First-principles data

Sc2BiAlO6 [#187]; TPSS; directionally averaged hole effective mass (harmonic mean) 0.903 m₀
Al2NCl, 2D sheet; PBEsol+D3(BJ); directionally averaged hole effective mass (harmonic mean) 1.312 m₀
SnO2 [#87], ε_[001] = +1.6%, uniaxial; vdW-DF-cx (remark: doubtful); directionally averaged hole effective mass (harmonic mean) 7.369 m₀
W2MoO9 [#65], [010]–[100] shear strain: +3.38%; DFT-PBEsol (remark: doubtful: the gap is so narrow that the bands may be inverted); directionally averaged hole effective mass (harmonic mean) 1.870 m₀